DFT results

| crystal | space group | system | functional | remark | result | expt. |
|---|---|---|---|---|---|---|
| Mo5Ta | #10 | -2% uniaxial strain parallel to [100] | DFT (PBEsol) | doubtful: it relaxed to a cell whose proportions differ from the given one's by over 8% | average DOS within approximately ±0.2 eV of the Fermi level 0.504 states/eV per atom; strain energy 6.090 meV per atom; uniaxial stress (tension positive) -6.231 GPa | - |
| L10 NiFe | P4/mmm | +3.6% shear strain between [001] and [100] | DFT (r2SCAN) | - | average DOS within approximately ±0.2 eV of the Fermi level 0.627 states/eV per atom; average Fermi velocity 4.890 10⁵ m/s; electron spin polarization in an energy window around EF -53.09 %; highest spin moment of any atom 2.965 μB; strain energy 5.219 meV per atom; tangential stress 4.254 GPa | unstrained Fe0.5Ni0.5 (alloy, Fm-3m): ordered moment 2.54 μB (single crystal, for Fe, 300 K, disordered, neutron scattering) |
| PtTa7 | #139 | -1.5% strain along [100], no Poisson relaxation | rSCAN | - | average DOS within approximately ±0.2 eV of the Fermi level 0.661 states/eV per atom | - |
| CO2V6 | #162 | keeping the Ti6CO2 lattice | hybrid DFT (HSE06) | - | average DOS within approximately ±0.2 eV of the Fermi level 0.623 states/eV per atom | - |
| Rh2Ta | #63 | - | DFT (r2SCAN) | - | average DOS within approximately ±0.2 eV of the Fermi level 0.643 states/eV per atom; unscreened plasma energy averaged over polarisation directions 3.901 eV; (ρλ)_avg over directions 13.81 10⁻¹⁶ Ω m² | - |
| AlBTi2Zr | #123 | - | r²SCAN+SOC | - | average DOS within approximately ±0.2 eV of the Fermi level 0.574 states/eV per atom | - |
| Hf2WCu | P4/mmm | on the lattice of Ti2WCu | vdW-DF-C09 | - | average DOS within approximately ±0.2 eV of the Fermi level 0.746 states/eV per atom; average Fermi velocity 4.678 10⁵ m/s | - |
| AuV | #129 | - | r²SCAN+rVV10 | - | average DOS within approximately ±0.2 eV of the Fermi level 0.596 states/eV per atom; average Fermi velocity 3.929 10⁵ m/s; electron spin polarization in an energy window around EF 28.03 %; highest spin moment of any atom 0.828 μB | - |